Au3Cr7O12 (space group P-31m) by r2SCAN+U => bulk modulus 162 GPa
triclinic Al₁₁O₁₅N (space group P1, triclinic) by r2SCAN+rVV10 => bulk modulus 223 GPa
triclinic OsN₃F₂ (space group P1̄, triclinic) by r2SCAN+rVV10 => bulk modulus 24 GPa
orthorhombic Mg₃Zr₄N₇ (space group Cmmm, orthorhombic) by DFT-PBEsol => bulk modulus 213 GPa
rhombohedral BaCa₂Zn₄ON₄ (space group R3̄m, rhombohedral) by DFT-r2SCAN => bulk modulus 121 GPa
corundum-type Mg4Ta2O9 (space group P-3c1) by DFT-r2SCAN => bulk modulus 163 GPa
rhombohedral YAgGeTe₃ (space group R3m, rhombohedral) by DFT-r2SCAN => bulk modulus 40 GPa
orthorhombic Be₂MnTe₃ (space group Imm2, orthorhombic) by r2SCAN+rVV10 => bulk modulus 53 GPa
tetragonal Li₂Ti₂CoIrSi₂ (space group I4̄2d, tetragonal) by DFT-r2SCAN => bulk modulus 173 GPa
rhombohedral Nb₂RhC (space group R3̄m, rhombohedral) by DFT-PBEsol => bulk modulus 247 GPa
monoclinic Pt₂TiO₆ (space group C2/m, monoclinic) by r2SCAN+U => bulk modulus 183 GPa
Li6BeO4 (space group Pmmn) by DFT-r2SCAN => bulk modulus 89 GPa